Compound	Space group	Method	Result	observed
BiCuOTe	P4/nmm, tetragonal	DFT-r2SCAN	heat of formation -0.6 eV per atom	-
Rb3Sb2	P4/mbm, tetragonal	r2SCAN+rVV10	maximum magnetic moment on an individual atom 0.17 μ_B; magnetisation μ0M 0.05 T; absolute spin polarisation at the Fermi level 72 %; energy gain of the FM state over the most stable alternative spin configuration 11 meV per magnetic atom	-
InTeBr	P21/c, monoclinic	an optimally tuned hybrid (PBE-based, with a spin-orbit correction)	calculated band gap indirectness (E_dir − Eg) from the optimally tuned hybrid 0.00 eV	-
K2TlPaTe4	I-42m, tetragonal	r2SCAN+rVV10	heat of formation -0.8 eV per atom	-
CCl4	P21/c	r2SCAN+D4	crystallographic density Dx 2.04 g/cm3; ΔE vs. competing phases -35 meV per atom	-
CsHg(PO4)Xe	C2, monoclinic	r2SCAN+rVV10	heat of formation -1.6 eV per atom	-
RhO(OH)	Pmn21, orthorhombic	DFT-r2SCAN	crystallographic density Dx 6.83 g/cm3; E_coh 4.39 eV per atom	-
Rb2CoO3	Cmcm, orthorhombic	DFT-r2SCAN	maximum magnetic moment on an individual atom 2.76 μ_B; magnetisation μ0M 0.00 T; energy gain of the FM state over the most stable alternative spin configuration -380 meV per magnetic atom	-
Cs2LiVS4	Fddd, orthorhombic	DFT-r2SCAN	crystallographic density Dx 3.05 g/cm3; ΔE vs. competing phases 21 meV per atom; E_coh 3.83 eV per atom	-
KPbF3	R3c, rhombohedral	a learned potential, which relaxed it where DFT didn't	MLIP equilibrium volume V0 18.80 Å³ per atom; energy of formation from structural optimisation using only a machine-learning force field -2.561 eV per atom; MLIP E_hull (MLIP-relaxed structure) 14 meV per atom	-
PbSe	R-3c, rhombohedral	r2SCAN+rVV10	crystallographic density Dx 7.79 g/cm3; ΔE vs. competing phases 115 meV per atom; E_coh 3.46 eV per atom	PbSe (Fm-3m): density 8.1 g/cm³ (300 K), cohesive energy 523 kJ/mol, or 2.71 eV per atom (heats of formation)
Mn2SeS	Pmmn	DFT-HSE06	calculated minimum direct energy gap 2.05 eV	-
ScPt2Al	Pnma, orthorhombic	DFT-r2SCAN	heat of formation -1.2 eV per atom	-
Cr2TiO5	P-1, triclinic	r2SCAN+U	volume per atom 10 Å³ per atom	-
beta-Ge3N4	-	DFT-r2SCAN	crystallographic density Dx 5.27 g/cm3; ΔE vs. competing phases -155 meV per atom; E_coh 4.56 eV per atom	Ge3N4 (rhombohedral, R-3): density 5.25 g/cm³ (pycnometry)
KCu2GeTe4	I-42m, tetragonal	DFT-r2SCAN	net spin moment 0.0 μ_B/atom	-
chalcopyrite BeGeAs2	-	DFT-HSE06	net spin moment 0.0 μ_B/atom	-
ZnGeN2	P-42c, tetragonal	DFT-HSE06	calculated minimum direct energy gap 2.66 eV	ZnGeN2 (Pna21): band gap 3.2 eV
tetragonal TiRh	-	DFT-r2SCAN	heat of formation -0.8 eV per atom	TiRh (phase not stated): formation enthalpy -143 kJ/mol (calorimetry at 1400 K, high-temperature mixing calorimetry)
Sr(BrO3)2	Fdd2, orthorhombic	DFT-r2SCAN	crystallographic density Dx 3.90 g/cm3; ΔE vs. competing phases 100 meV per atom; E_coh 3.11 eV per atom	-
Ac2NiCoO6	R-3	PBE+U	net spin moment 0.3 μ_B/atom	-
HSi2O3Cl	R3, rhombohedral	r2SCAN+rVV10	calculated difference between the minimum direct gap and the fundamental band gap of the freestanding monolayer 0.05 eV; IP of the freestanding monolayer 8.22 eV; work function difference ΔΦ between the two faces of a free-standing layer 0.89 eV; calculated ΔEg (free-standing 1L − bulk) 0.56 eV; net magnetic moment per unit area of a freestanding monolayer 0 μB per nm²	-
Tb2TiB6	P6/mmm	DFT-PBE	crystallographic density Dx 7.29 g/cm3; D(EF) 0.33 per eV per atom	-
Mg5CoO6	C2/m, monoclinic	PBE+U	calculated minimum direct energy gap 3.02 eV	-